Calculated properties

Formula & Symmetry & Theory & Calculated lowest direct band-gap energy E_dir [eV] \\
\hline
AgHg2InS4 & Pmn2_1 & HSE06 & 1.027 \\